Calculated properties

Q: What does DFT (PBE) give for the (10-10) surface plane of trigonal CoCu3Sn4 (P-3m1) (slab thickness = 7.0 Å)?
A: The DOS near EF (about ±0.2 eV) is 0.700 states/eV per atom.

Task: estimate the DFT-LDA result for tetragonal Y2AsPO8 (I-4m2).
Answer: V/N 12.2 Å³/atom

Q: What does PBE+D3(BJ) give for the (001) surface plane of ferruccite (sodium fluoroborate) (Cmcm) (slab thickness = 3.5 Å) (remark: doubtful: it includes the strain energy of another functional's geometry)?
A: The surface formation energy is 0.22 J m-2.

Q: What does HSE06@PBE give for a sheet of Ge2Sb2Se5 (P-3m1) (1 layer)?
A: The electron affinity (EA) is 4.51 eV.

Task: estimate the DFT (PBE) result for the (100) surface plane of tetragonal ordered AlAs0.5Sb0.5 (P-4m2) (slab thickness = 19.1 Å).
Answer: theoretical electronic band gap 0.63 eV

Q: What does DFT (PBE) give for neutral V_O (next to 1 Hf and 1 Zr) in tetragonal ordered BaZr0.5Hf0.5O3 (P4/mmm) (30-atom supercell)?
A: The theoretical largest spacing between adjacent energy levels near the Fermi level is 2.229 eV and the theoretical energy gap between occupied and unoccupied states is 0.000 eV.

Q: What does DFT (PBEsol) give for HfPtS4 (P2/m)?
A: The hole effective mass (harmonic mean over directions) is 0.547 m_0.

Q: What does DFT (PBEsol) give for neutral Cd_Te in trigonal cadmium telluride (CdTe) (P3m1) (36-atom supercell)?
A: The mean radial shift ⟨Δr⟩ of the defect's first neighbours (negative if inward) is 0.037 Å and the maximum host-atom displacement is 0.173 Å.

Task: estimate the PET-MAD-S 1.6 (machine-learned potential) result for the (100) surface plane of monoclinic Nb2WMo2 (C2/m) (slab thickness = 6.5 Å).
Answer: surface formation energy 2.77 J m-2

Q: What does revPBE give for Ge_In in wurtzite indium(III) nitride (P63mc) (1 in every 18 substituted) (remark: doubtful: it includes the strain energy of another functional's geometry)?
A: The energy of substitution is -0.15 eV.

Task: estimate the DFT (PBE) result for neutral V_Mg in cubic ordered Mg0.25Zn0.75O (P-43m) (32-atom supercell).
Answer: cell spin magnetic moment 2 Bohr magnetons and highest spin magnetic moment among all atomic sites 0.240 Bohr magnetons

Q: What does MS2 give for the (001) surface plane of NaCl-type aluminum arsenide (slab thickness = 7.9 Å)?
A: The DOS near EF (about ±0.2 eV) is 0.511 states/eV per atom.

Task: estimate the PBE+D3(BJ) result for a 2D slab of hexagonal indium monosulfide (InS) (P63/mmc) (4 layers thick).
Answer: cleavage energy 0.30 J m-2

Q: What does DFT (PBE) give for trigonal Ga3Al3As2PSb3 (P31m)?
A: The calculated density is 4.430 g/cc, the average nearest-neighbour interatomic distance is 2.502 Å, the a is 7.239 Å, the lattice parameter c is 6.906 Å, the average bond length from As to its 4 closest atoms is 2.540 Å and the average bond length from P to its 4 closest atoms is 2.441 Å.

Task: estimate the r2SCAN meta-GGA result for the (0001) surface plane of δ-Pd2Al3 (slab thickness = 15.7 Å) (remark: doubtful: it includes the strain energy of another functional's geometry).
Answer: surface formation energy 1.62 J m-2

Task: estimate the DFT (PBEsol) result for In_Sn in rhombohedral ordered Sn0.5Ge0.5 (R-3m) (1 in every 14 substituted).
Answer: a 4.313 Å, lattice parameter c 21.22 Å, average distance from the impurity site to the 4 nearest atoms 2.661 Å and ΔV_atom/V_atom -0.163 %